Calculated properties

r2SCAN predicts that Ti2CuAl3 (R-3m) has an ε_2^inter(0.5 eV) of 65, an ε_2^inter(0.75 eV) of 43, an ε_2^inter(1 eV) of 31, an ε_2^inter(1.25 eV) of 28, an ε_2^inter(1.5 eV) of 25 and an ε_2^inter(2 eV) of 20.
r2SCAN predicts that Ta3VMo4 (P4/mmm) has an ε_2^inter(0.5 eV) of 51, an ε_2^inter(0.75 eV) of 32, an ε_2^inter(1 eV) of 29, an ε_2^inter(1.25 eV) of 28, an ε_2^inter(1.5 eV) of 24 and an ε_2^inter(2 eV) of 18.